First-principles data

We ran DFT (r2SCAN) on the (0001) surface of NbS in P-6m2 (ending in S over Nb) and found that its electron work function is 5.66 eV.

We ran DFT (r2SCAN) on the (110) surface of Nb2BN in Cmcm (ending in Nb over N, Nb and B) and found that its electron work function is 3.28 eV.

We ran DFT (r2SCAN) on the (103) surface plane of tetragonal SnCo13La6 in I4/mcm (terminated by La over Co, 2 Co, La, LaCo, Sn, LaCo, La and 3 Co) and found that its electron work function is 2.93 eV.

We ran DFT (r2SCAN) on the (11-21) surface of ScNiSn in P-62m (ending in Ni over Sn) and found that its electron work function is 4.37 eV.

We ran DFT (r2SCAN) on the (110) surface plane of orthorhombic Re4PrSi2 in Cmmm (terminated by Si over Re) and found that its electron work function is 4.97 eV.

When the (001) surface plane of monoclinic GaBa4O in P21/m (terminated by BaO over Ba) is calculated with DFT (r2SCAN), the electron work function is 1.99 eV.

When the (112) surface plane of tetragonal CuZrGeAs in P4/nmm (terminated by As over Zr) is calculated with DFT (r2SCAN), the electron work function is 4.40 eV.

We ran DFT (r2SCAN) on the (10-11) surface plane of hexagonal Sn3Pt2 in P63/mmc (terminated by 2 Sn over Pt) and found that its electron work function is 4.57 eV.

We ran DFT (r2SCAN) on the (010) surface plane of orthorhombic Rh3LaSi2 in Imma (terminated by LaRh over Si) and found that its electron work function is 3.62 eV.

We ran DFT (r2SCAN) on the (101) surface plane of tetragonal Pd2CaSi2 in I4/mmm (terminated by Ca over Pd) and found that its electron work function is 2.24 eV.

We ran DFT (r2SCAN) on the (101) surface of PrRhGe3 in I4mm (ending in Pr over Ge) and found that its electron work function is 2.49 eV.

We ran DFT (r2SCAN) on the (001) surface of Pd5Te in C2/m (ending in Pd over Pd and Pd) and found that its electron work function is 4.83 eV.